Computed values

- Si, point defect Nb_Si, charge -1, spin 1, about Td symmetry, nucleus: Si with 4 Si at 2.34 to 2.36 Å, 3.89 Å from the atom with the most spin, mean of 12 alike: DFT-HSE06 (remark: the isotropic part lacks core polarization) ²⁹Si HFC Axx (principal value of smallest magnitude) -21.0 MHz, intermediate-magnitude principal value of the ²⁹Si hyperfine tensor -21.0 MHz, largest-magnitude principal value of the ²⁹Si hyperfine tensor -23.1 MHz
- α-quartz SiO2, point defect C_Si, charge +1, spin 1/2, about C1 symmetry, nucleus: Si with 4 O at 1.61 to 1.62 Å, 4.18 Å from the atom with the most spin: DFT-HSE06 (remark: the isotropic part lacks core polarization) ²⁹Si HFC Axx (principal value of smallest magnitude) 0.78 MHz, intermediate-magnitude principal value of the ²⁹Si hyperfine tensor 1.27 MHz, largest-magnitude principal value of the ²⁹Si hyperfine tensor 1.30 MHz
- 4H-SiC, V_Si–O_C complex, 4H polytype, charge -1, spin 1/2, on the hexagonal site of C and the quasi-cubic site of Si, about C1 symmetry, nucleus: Si with 4 C at 1.84 to 1.90 Å, 1.84 Å from the atom with the most spin: DFT-HSE06 (remark: the isotropic part lacks core polarization) ²⁹Si HFC Axx (principal value of smallest magnitude) 27.7 MHz, intermediate-magnitude principal value of the ²⁹Si hyperfine tensor 30.5 MHz, largest-magnitude principal value of the ²⁹Si hyperfine tensor 32.9 MHz
- β-Si3N4 (P63/m), interstitial Ta, charge 0, spin 1/2, about S6 symmetry, nucleus: Si with 4 N at 1.73 to 1.75 Å, 3.48 Å from the atom with the most spin, mean of 6 alike: DFT-HSE06 (remark: the isotropic part lacks core polarization) ²⁹Si HFC Axx (principal value of smallest magnitude) 0.10 MHz, intermediate-magnitude principal value of the ²⁹Si hyperfine tensor -0.40 MHz, largest-magnitude principal value of the ²⁹Si hyperfine tensor -1.22 MHz